{"compound": "monoclinic Pm3Os2O10", "space_group": "C2/m, #12", "method": "r2SCAN meta-GGA", "sizes of spin moments without 4f moments (with spin-orbit coupling, Os) [μB]": 0.50}
{"compound": "hexagonal Tm6CoBi2", "space_group": "P-62m, #189", "method": "r²SCAN+rVV10", "sizes of spin moments without 4f moments (with spin-orbit coupling, Co) [μB]": 1.13, "net spin moment without 4f moments (with spin-orbit coupling) [μB per formula unit]": 3.13}
{"compound": "monoclinic NaHoNiWO6", "space_group": "P21, #4", "method": "r²SCAN+U", "sizes of spin moments without 4f moments (with spin-orbit coupling, Ni) [μB]": 1.71}
{"compound": "monoclinic Ba2ErNpS6", "space_group": "P21/c, #14", "method": "r²SCAN+rVV10", "sizes of spin moments without 4f moments (with spin-orbit coupling, Np) [μB]": 2.17}
{"compound": "SmPu2O6", "space_group": "P-3m1", "method": "r2SCAN meta-GGA", "sizes of spin moments without 4f moments (with spin-orbit coupling, Pu) [μB]": 3.06, "net spin moment without 4f moments (with spin-orbit coupling) [μB per formula unit]": 6.72}
{"compound": "trigonal HoCrTeO6", "space_group": "P-31c, #163", "method": "r²SCAN+U", "sizes of spin moments without 4f moments (with spin-orbit coupling, Cr) [μB]": 2.43}
{"compound": "monoclinic K2Sm2PaSe6", "space_group": "C2/m, #12", "method": "r²SCAN+rVV10", "sizes of spin moments without 4f moments (with spin-orbit coupling, Pa) [μB]": 0.93, "net spin moment without 4f moments (with spin-orbit coupling) [μB per formula unit]": 0.95}
{"compound": "monoclinic Ba3Ho2Cu2PtO10", "space_group": "C2/m, #12", "method": "r2SCAN meta-GGA", "sizes of spin moments without 4f moments (with spin-orbit coupling, Cu) [μB]": 0.61}
{"compound": "tetragonal ErPaMoO6", "space_group": "P42nm, #102", "method": "r2SCAN meta-GGA", "sizes of spin moments without 4f moments (with spin-orbit coupling, Mo) [μB]": 1.04, "net spin moment without 4f moments (with spin-orbit coupling) [μB per formula unit]": 1.99}
{"compound": "trigonal DyCrTeO6", "space_group": "P-31c, #163", "method": "r²SCAN+U", "sizes of spin moments without 4f moments (with spin-orbit coupling, Cr) [μB]": 2.43}
{"compound": "monoclinic Sr2HoOsO6", "space_group": "C2/m, #12", "method": "r2SCAN meta-GGA", "sizes of spin moments without 4f moments (with spin-orbit coupling, Os) [μB]": 1.33}
{"compound": "cubic Nd3Tl", "space_group": "Pm-3m, #221", "method": "r2SCAN meta-GGA", "sizes of spin moments without 4f moments (with spin-orbit coupling, Nd) [μB]": 0.28, "net spin moment without 4f moments (with spin-orbit coupling) [μB per formula unit]": 1.26}